{"compound": "hydroxylated α-cristobalite SiO₂(101) (single silanols, 4.9 OH/nm²)", "system": "band of the antisymmetric Hf-O stretch of OH bonded to Hf (mixed with the bend of OH bonded to Hf; one mode per cell) at the reacting site before the step O-Hf(C5H5)(OH)2* + H2O → O-Hf(OH)3* + CpH (earlier: HfCp(NMe2)3 binds at O-H and loses NMe2 as HNMe2, then H2O replaces the grafted group's NMe2 with OH, releasing HNMe2 (twice)), A_cell = 1.6 nm²", "method": "rev-vdW-DF2", "mean bond length ⟨r⟩ of the stretching bonds [Å]": 1.984}